Within r2SCAN on r2SCAN+rVV10 geometries, a C atom (in C9H23HfN3; bonded to H, N and C) of the adsorbed product of the step O-Hf(NEtMe)3* + O → O-Hf(NEtMe)2(NMeCHMe)* + OH (earlier: Hf(NEtMe)4 binds at O-H and loses NEtMe as HNEtMe) on hydroxylated monoclinic HfO$_2$($\bar{1}$11) surface (2.3 terminal OH/nm², 2.3 bridging OH/nm²) (surface concentration Γ = 0.76 nm⁻²) (remark: the product may have lower forms) is found to have a ground-state q$_{Bader}$(C) of 0.41 e, a Bader charge of C with the core hole (hole charge included) of -0.63 e, a C local magnetic moment (spin part, ground state) of 0.35 μB, a local spin moment of C in the presence of the core hole of 0.29 μB and a change in adsorbate Bader electron population from the ground state to the core-hole state (overestimates electron transfer) of 0.20.
Cu$_\text{Ge}$ in Ge-I (at the measured lattice, charge -1, spin 1, about C3v symmetry, nucleus: Ge with 4 Ge at 2.45 Å, 6.2 Å from the atom with the most spin, mean of 3 alike) was studied in PBEsol on HSE06 geometries (remark: the ground state is unsure; probably depends on the cell's size; sensitive to the k-mesh), where its net unpaired spin inside the atomic Voronoi polyhedron equals 0.018 electrons.
Within GGA-PBEsol, the band of the Ti-Cl stretch of Cl bonded to Ti (one mode per cell) at the reacting site before the step TiCl3* → TiCl2* + Cl* (earlier: TiCl4 dissociates at its bond to Cl) on bare Rh(111) (1.0 nm² cell) (remark: not checked against measurements) is found to have a per-cell infrared absorption intensity for light polarized normal to the surface of 33 km/mol.
An In atom (bonded to 6 O; 3.06 Å from the defect) at interstitial H (charge -1; as a hydroxyl; nearest metals Ga at 2.5 Å, In at 2.7 Å, Ga at 2.8 Å, Ga at 3.0 Å and In at 3.1 Å) in amorphous InGaO_x (In/Ga = 1/2) was studied in HSE06 on r2SCAN geometries (remark: such values missed their lab check, which had only other elements; a learned potential made the glass; metals trap two of the electrons, and in HSE06 such forms are almost never as stable as charge +1; the sign means little, as η is near 1), where its C_Q (e²qQ/h) of ¹¹⁵In equals 114 MHz.
Within r2SCAN ΔSCF on r2SCAN+rVV10 geometries, a surface As atom (bonded to Ga and In, and to O of the adsorbate; 1.1 Å above the adsorbate-free surface's top heavy atom) beside intact adsorbed O2 on clean In$_{0.5}$Ga$_{0.5}$As(110) slab (surface concentration Γ = 0.69 nm⁻²) (remark: its lab check passed, but had no case like this; the alloy is an ordered stand-in; a bond of the surface opens) is found to have an E$_B$(As 3d5/2) − E$_B$(substrate As 3d5/2) of 0.77 eV, an As 3d5/2 CLS in the initial-state approximation, relative to the substrate peak of 0.44 eV and a core-hole screening contribution to the As 3d5/2 BE shift relative to the substrate signal of 0.33 eV.
Within transition-state theory on r2SCAN+rVV10, the reaction Si-H* + WCl5 → Si-WCl4* + HCl (ligand exchange on a hydrogen-ended surface) on dimerized silicon (100)-(2×1) with one Si–H bond per dimer atom (1.18 nm² supercell) (remark: not checked against measurements) is found to have a base-10 logarithm of the forward reaction rate constant (s⁻¹) from the adsorbed complex at 300 °C of 4.3 and a base-10 logarithm of the forward reaction rate constant (s⁻¹) from the adsorbed complex at 400 °C of 5.5.
Within HSE, the N$_\text{i}$-Fe$_\text{Ga}$ associate in wurtzite GaN (charge +1, spin 5/2, about C1 symmetry, nucleus: Ga with 4 N at 1.94 to 1.95 Å, 3.16 Å from the atom with the most spin) (remark: a state with opposed spins is lower; not HSE06's ground state; the isotropic part lacks core polarization) is found to have a smallest-magnitude principal value of the ⁶⁹Ga hyperfine tensor of 5.01 MHz, a ⁶⁹Ga principal hyperfine coupling constant (second largest in magnitude) of 5.52 MHz and a gallium-69 hyperfine parameter along the principal axis of strongest coupling of 8.08 MHz.
Within transition-state theory with Eckart tunneling on ωB97M-V//ωB97X-D3(BJ), the gas-phase reaction Mo(N(CH3)2)4 + Si(NH2)4 → Mo(NHSi(NH2)3)(N(CH3)2)3 + HN(CH3)2 (second reactant: a molecular model of an amino group; surface modeled: silicon nitride) (remark: not checked against measurements; another of the model's groups binds in the highest saddle, which may lie too low) is found to have a log₁₀ of the second-order rate constant (cm³ molecule⁻¹ s⁻¹) in the infinite-pressure limit at 100 °C of -20.1, a log₁₀ of the second-order rate constant (cm³ molecule⁻¹ s⁻¹) in the infinite-pressure limit at 200 °C of -19.3, a log₁₀ of the second-order rate constant (cm³ molecule⁻¹ s⁻¹) in the infinite-pressure limit at 300 °C of -18.7 and a log₁₀ of the second-order rate constant (cm³ molecule⁻¹ s⁻¹) in the infinite-pressure limit at 400 °C of -18.3.
Within r2SCAN with a full core hole, an O atom (neighbours Ga at 1.84 Å (which has 4 O), Zn at 1.91 Å (4 O), In at 2.00 Å (5 O)) in InGaZnO$_4$ (amorphous, low density, 4.75 g/cm³) (pristine, quenched model 7, 1 eV broadening, energies calibrated against the measured ZnO peak) (remark: such values missed their lab check; a learned potential made the glass) is found to have an oxygen K-edge photoabsorption onset (defined by σ reaching 0.25 Mb) of 531.83 eV, an absorption-weighted mean photon energy ⟨E⟩ at the O K edge from 528 to 548 eV of 538.62 eV, an energy position of peak 1 of 3 in the O K-edge X-ray absorption near-edge structure of 535.1 eV, an O K-edge absorption peak energy (2nd of 3 peaks) of 536.8 eV and an energy position of peak 3 of 3 in the O K-edge absorption spectrum of 538.4 eV.
Within RPBE//rev-vdW-DF2, H loss from Si$_3$H$_8$* to give SiH$_3$SiHSiH$_3$* and H* on the Si-terminated (10$\bar{1}$2) facet of NbSi$_2$ already carrying 13.7 Si adatoms per nm² (surface cell area 1.53 nm²) (remark: the layer has a lower arrangement that the search missed; it binds differently on the clean surface) is found to have a change in transition-state energy from the clean surface, with both energies relative to the gas of 1.04 eV.
Within r2SCAN-D4//ωB97X-D3(BJ), the gas-phase dissociative ionization e⁻ + Fe(CO)4(PF3) → Fe(CO)3(PF3)⁺ + CO + 2 e⁻ (remark: not checked against measurements; the double hybrid and the other functionals disagree; a ground state's spin is unsure) is found to have a minimum energy thermochemically required for the reaction at 0 K of 9.63 eV.
Within GGA-PBEsol, the band of the rock of CH3 bonded to N (mixed with the antisymmetric deformation of CH3 bonded to N; the 2nd highest in wavenumber of 4 such; one mode per cell) at the reacting site after the step O-H* + SiMe2(NMe2)2 → O-SiMe(NMe2)2* + CH4 on α-cristobalite SiO2(101) with 4.9 single silanols per nm² (1.6 nm² cell) (remark: not checked against measurements; the product may have lower forms; rough, from few k-points) is found to have an I$_{IR}$ per cell (in-plane, x + y) of 49 km/mol.